First-principles data

Q: What does r2SCAN meta-GGA give for Nb on Hf's site next to Si on Hf's site in monoclinic HfO2 (P21/c) (net spin 0 μB at charge +1 and 1 μB at charge 0) (remark: such barriers missed their lab check, and real ones can be far lower)?
A: The E<sub>b</sub> (Marcus), electron capture, q = +1 is 0.04 eV.